DFT results

Crystal & System & Theory & Remark & Segregation energy ΔE_seg from a bulk Cu substitutional site (negative if bound) [eV] \\
\hline
Fe at the Cu Σ3 (112)[1-10] symmetric tilt GB (fcc) & solute at the most compressed Cu site of the GB, 1 atom per 0.63 nm² & DFT-r2SCAN & this method missed its lab check & 0.11 \\